DFT results

Formula & Case & Theory & Remark & Result \\
\hline
initially bare NiO(100), after replacing 2.9 O per nm² by 2 Cl each & reaction O(surface) + 2 HCl(g) → 2 Cl(surface) + H2O(g), 1.38 nm² cell & r²SCAN+rVV10 & not checked against measurements; a rebuilt layer, which a real surface needn't reach & integral reaction energy at this coverage, averaged from zero coverage -1.52 eV; mean ΔE$_{rxn}$ from 0.7 nm⁻² up to this coverage -1.59 eV \\
Ru in place of one Ni atom 1.6 Å below the Ni/Si-terminated NiSi(010) surface & axes b < a < c & rev-vdW-DF2 & - & vertical position of Ru above the clean surface's outermost atoms -1.51 Å; off-centre displacement of the ruthenium atom 0.14 Å; d$_{min}$(Ru–Si) 2.32 Å; d$_{min}$(Ru–Ni) 2.69 Å; Bader charge of the ruthenium atom -1.05 e; maximum host-atom displacement Δr$_{max}$ 0.15 Å \\